crystal & symmetry & system & theory & remark & result \\
\hline
Tutton salt Cs2Cr(SO4)2·6H2O(10-2) slab & - & top layer 2 H, then O & r2SCAN+U & - & local magnetic moment of the topmost Cr atoms 3.17 μB \\
SrMgSi & Pnma & Al-for-Mg substitution & HSE & - & charge-state transition level (+1/0) referenced to the VBM 0.35 eV; charge-state transition level (+1/0) under the CBM 0.00 eV \\
BaZnO2 & Cmcm & (100) surface, ending in BaZnO2 over BaZnO2 & r²SCAN & - & vertical relaxation of surface barium (negative towards the centre of the slab) -0.05 angstrom; vertical relaxation of surface oxygen (negative towards the centre of the slab) -0.10 angstrom; vertical relaxation of surface zinc (negative towards the centre of the slab) -0.44 angstrom \\
InAsS3 & Pnma & vacancy on the As sublattice, in the growth environment that most promotes this defect & r2SCAN+rVV10 with HSE06 band edges & further charges may be stable & energy of defect formation with the Fermi level at the gap centre 0.76 eV \\
Ca4Ag3Sn(11-20) slab & R-3m & top layer Ca4Ag3Sn, then Ca4Ag3Sn & r²SCAN & - & directionally averaged tensile surface stress 0.7 N/m \\
FeNb4S8 & P63/mmc & neutral vacancy on the S sublattice, 4f (1/3, 2/3, z) with z = 0.12, S-rich chemical potentials & r²SCAN & - & formation energy before relaxation 3.45 eV; change in net magnetic moment 1.7 μB \\
Na3AsS3 & P213 & - & r2SCAN with HSE06 band edges & only lower bounds & Fermi-level limit for hole doping measured upward from the top of the valence band 0.16 eV; depth of the n-type pinning level below E_C 1.16 eV \\
TlDySe2 & R-3m & Tl antisite on the Se site, in the growth environment that most promotes this defect & r2SCAN+rVV10 with HSE06 band edges & further charges may be stable & energy of defect formation with the Fermi level at the gap centre 2.61 eV \\
Sr0.5Ca0.5Ta2O6 & Pnma & random alloy & HSE & - & computed band gap with SOC 4.98 eV; computed bandgap bowing coefficient b -0.01 eV \\
BaFe2(SeO3)4 & P2/c & - & r2SCAN+U & - & net magnetization 0.00 μB per atom \\
Pt2HfSi(112) slab & Cmcm & top layer PtSi, then PtHf & r²SCAN & - & work function 4.68 eV \\
K3SbSe3(100) slab & P213 & top layer Se, then 2 K & r2SCAN+rVV10 & - & directionally averaged tensile surface stress 0.3 N/m \\
orthorhombic palladium monosilicide & - & neutral vacancy on the Si sublattice, Si-rich limit & r²SCAN & - & formation energy before relaxation 0.90 eV; change in net magnetic moment 0.0 μB \\
CaIn2As2(10-14) slab & R-3m & top layer In, then As, from the bulk band edges & HSE & - & E_vac − E_VBM 3.52 eV \\
Ge2TeSe & Pm & Te on Se's site, in the growth that favours it most & r2SCAN+rVV10 with HSE06 band edges & Its formation energy is below zero at every Fermi level, so either the crystal takes up this defect in bulk, or a competing phase that would limit it isn't listed & formation energy (charge 0, Fermi level at VBM) -0.13 eV \\
cooperite (platinum(II) sulfide) & - & (101) surface plane, top layer S, then 2 Pt & r²SCAN & - & surface energy σ 0.93 J/m^2 \\
β-gallium oxide & - & interstitial Mo diffusion, charge state +4, unpaired electrons: 2 & r²SCAN & r2SCAN's barrier changed by +0.31 eV from the smaller supercell to the larger, so it may not be converged in the cell's size; In r2SCAN a form with the displaced host atom further from the guest, or the host further rearranged, lies up to 0.3 eV below the lowest compact form; this method missed its lab check & diffusion barrier along [0 0 1] 1.30 eV \\
InF2(11-1) slab & C2/c & top layer F, then a half-occupied layer of In and F, from the bulk band edges & r²SCAN & - & electron affinity (EA) 4.20 eV \\
Sc4Mg3Hf(001) slab & P4/mmm & top layer Mg, then Sc, Mg and Sc & r²SCAN & - & work function 3.18 eV \\
Nb6InSb & Pm-3 & (110) surface, ending in half a plane of InSb over 2 Nb & r²SCAN & - & work function 4.06 eV \\
Sr3As4 & Fdd2 & Sr migration by the vacancy mechanism, path: the easiest & HSE06 on a learned potential's paths & - & activation energy for migration 0.92 eV \\
CsSmMnSe3(010) slab & Cmcm & top layer Cs, then 2 Se, from the bulk band edges & r2SCAN+rVV10 & 4f levels left out & E_vac − E_VBM 3.44 eV \\
AgPdRhO4(110) slab & Imma & top layer Ag, then 2 O, from the bulk band edges & HSE & - & electron affinity (EA) 4.04 eV \\
ZnTe (zinc telluride) & - & Zn self-interstitial & DD-RSH-CAM & - & charge-state transition level (+2/+1) referenced to the VBM 1.40 eV; charge-state transition level (+2/+1) under the CBM 1.40 eV; charge-state transition level (+1/0) referenced to the VBM 1.65 eV; charge-state transition level (+1/0) under the CBM 1.15 eV \\